Simulation summary

Q: What does r²SCAN+U give for CeNi(PO4)2 (P-3m1)?
A: The electron effective mass for density of states calculations is 34 m_e, the effective density of states at the conduction band edge at 300 K is 5e+21 cm⁻³, the energy offset of the next same-spin conduction band is 0.00 eV, the hole effective mass m_p* is 2.6 m_e, the m_dh* is 3.4 m_e and the effective density of states for holes at T = 300 K is 1.5e+20 cm⁻³.

Q: What does r²SCAN+rVV10 give for Ra2HgO2Br2 (C2/m)?
A: The electron effective mass for density of states calculations is 0.44 m_e, the effective density of states at the conduction band edge at 300 K is 7.3e+18 cm⁻³, the energy separation between the two lowest conduction bands is 1.49 eV, the hole effective mass m_p* is 5.4 m_e, the m_dh* is 14 m_e and the effective density of states for holes at T = 300 K is 1.3e+21 cm⁻³.

Task: estimate the r²SCAN+rVV10 result for C4H12AgNS5 (Cc).
Answer: electron effective mass for density of states calculations 5.1 m_e, effective density of states at the conduction band edge at 300 K 2.9e+20 cm⁻³, energy separation between the two lowest conduction bands 0.03 eV, hole effective mass m_p* 2.3 m_e, m_dh* 6.3 m_e and effective density of states for holes at T = 300 K 3.9e+20 cm⁻³

Task: estimate the r2SCAN result for Li2CaRhF8 (Cmmm).
Answer: electron effective mass for density of states calculations 28 m_e, effective density of states at the conduction band edge at 300 K 3.7e+21 cm⁻³, energy offset of the next same-spin conduction band 1.89 eV, hole effective mass m_p* 24 m_e, m_dh* 13 m_e and effective density of states for holes at T = 300 K 1.2e+21 cm⁻³

Task: estimate the r²SCAN+rVV10 result for Tl2ZnSnCl6 (P1).
Answer: electron effective mass for density of states calculations 1.5 m_e, effective density of states at the conduction band edge at 300 K 4.6e+19 cm⁻³, energy separation between the two lowest conduction bands 0.53 eV, hole effective mass m_p* 1.2 m_e, m_dh* 2.4 m_e and effective density of states for holes at T = 300 K 9.1e+19 cm⁻³

Q: What does r2SCAN give for Cs4CaZn3F12 (R-3m)?
A: The electron effective mass for density of states calculations is 0.50 m_e, the effective density of states at the conduction band edge at 300 K is 8.8e+18 cm⁻³, the energy separation between the two lowest conduction bands is 1.43 eV and the valence-band separation E_v1 − E_v2 is 0.00 eV.

Task: estimate the r²SCAN+rVV10 result for MoSe4Cl (P-1).
Answer: electron effective mass for density of states calculations 1.3 m_e, effective density of states at the conduction band edge at 300 K 3.6e+19 cm⁻³, energy separation between the two lowest conduction bands 0.34 eV, hole effective mass m_p* 1.5 m_e, m_dh* 1.5 m_e and effective density of states for holes at T = 300 K 4.8e+19 cm⁻³

Q: What does r²SCAN+rVV10 give for CsRbNaP (P-3m1)?
A: The electron effective mass for density of states calculations is 0.20 m_e, the effective density of states at the conduction band edge at 300 K is 2.3e+18 cm⁻³, the energy separation between the two lowest conduction bands is 1.55 eV, the hole effective mass m_p* is 4.5 m_e, the m_dh* is 13 m_e and the effective density of states for holes at T = 300 K is 1.1e+21 cm⁻³.